a (1 1 0)-oriented GaInZrSc surface (P4mm) (6.5 Å thick film) was studied in TASK, where its E_vac − E_F equals 3.38 eV. Al4NiRu3 (Pmmm) was studied in HLE17, where its average DOS within approximately ±0.4 eV of the Fermi level equals 0.408 states/eV per atom. A neutral Ti-on-Pt antisite in Ti2PtSi2 (P4/mbm) (30-atom cell) was studied in r2SCAN+SOC, where its average DOS within approximately ±0.4 eV of the Fermi level equals 0.585 states/eV per atom. Vac_{Se}^× in CrAsSe (Pca21) (24-site supercell, all Δμ = 0 relative to the elemental phases) was studied in r²SCAN, where its ΔE_f equals 3.07 eV. Within HSE, Al2AsSb (Pmm2) is found to have a computed largest eigenvalue gap in the neighborhood of the Fermi level of 1.202 eV and a computed energy gap between occupied and unoccupied states of 1.202 eV. Within r²SCAN, the (11-20) surface of Sr3Ca5 (R-3m) (4.0 Å film) (remark: doubtful) is found to have an average DOS within approximately ±0.2 eV of the Fermi level of 1.726 states/eV per atom. Within HSE, a (1 0 1)-oriented Au4NiY5 surface (P4/mmm) (3.4 Å thick film) is found to have an E_vac − E_F of 3.48 eV. Within HSE, a (10-11)-oriented Mo3N2 surface (R-3c) (6.2 Å thick film) is found to have an average DOS within approximately ±0.2 eV of the Fermi level of 0.451 states/eV per atom. Within LDA, Nb_{Hf} in HfMnF6 (Fm-3m) (substituted fraction x = 1/4) (remark: doubtful) is found to have a computed largest eigenvalue gap in the neighborhood of the Fermi level of 1.166 eV and a computed energy gap between occupied and unoccupied states of 0.000 eV. trirutile Ta2NiO6 was studied in HSE, where its enthalpy of formation equals -2.65 eV per atom. Al3MnY3Si2 (P-62m) was studied in TM (remark: not the ground state), where its average DOS within approximately ±0.4 eV of the Fermi level equals 0.465 states/eV per atom, its spin polarisation near the Fermi level equals -38.26 % and its maximum site-projected spin moment equals 2.301 μ_B. Within r2SCAN+rVV10+SOC, a (10-11)-oriented Sn6V6Hf surface (P6/mmm) (4.1 Å thick film) (remark: doubtful: it includes the strain energy of another functional's geometry) is found to have an E_surf of 1.59 J/m2. Within r²SCAN, Np4SO3 (Pm-3m) (remark: doubtful) is found to have an average DOS within approximately ±0.4 eV of the Fermi level of 1.245 states/eV per atom and a spin polarisation near the Fermi level of 55.78 %. Within r²SCAN, H_{i}^× in PbSrTeO6 (P312) (27-atom host supercell) is found to have a max. displacement of host atoms of 0.410 angstrom. Ti3ZrB2 (Cm) was studied in mBEEF, where its average DOS within approximately ±0.4 eV of the Fermi level equals 0.771 states/eV per atom and its ΔH_mix relative to Zr2B (C2/m) and Ti2B (C2/m) equals 42.01 meV atom⁻¹. Ti_{Ge}^× in TiNa2GeO5 (P4/nmm) (36-site supercell, all Δμ = 0 relative to the elemental phases) was studied in HSE, where its ΔE_f equals -4.14 eV. Within MS1, Au8NbTi (P4/m) is found to have a total magnetic moment per atom of 0.13 μB per atom. S substituting for Te (site 1 of 2) in mitrofanovite Pt3Te4 (R-3m) (1 in 16) was studied in HSE, where its average DOS within approximately ±0.4 eV of the Fermi level equals 0.272 states/eV per atom. Within r²SCAN, a (100) film of VCsS3 (~10 Å thick, indexed on the ordered crystal's axes) is found to have a total magnetic moment per atom of 0.20 μB per atom. a (1 0 0)-oriented Sn2Rh2Sr surface (I4/mmm) (4.4 Å thick film) was studied in HSE, where its E_vac − E_F equals 3.98 eV. Within r²SCAN, TiWNb2C4 (R3m) is found to have an average DOS within approximately ±0.4 eV of the Fermi level of 0.343 states/eV per atom. Ge4P7N (R3) was studied in GGA-PBEsol, where its atomic volume equals 16.3 Å³/atom. The (001) surface of NiTi (P21/m) (4.6 Å film) was studied in r²SCAN, where its mean nearest-neighbor separation equals 2.497 angstrom, its distance between the top and bottom atomic planes of the slab equals 2.494 angstrom and its min. internuclear distance equals 2.497 angstrom. Within r²SCAN, Zn4MgO5 (R3m) is found to have an a of 3.226 angstrom and a unit-cell parameter c of 39.44 angstrom.